The (100) surface of RbK2NbO4 (space group I-42m) (14.8 Å film) was studied in DFT-HSE06, where its ionization energy equals 6.0 eV.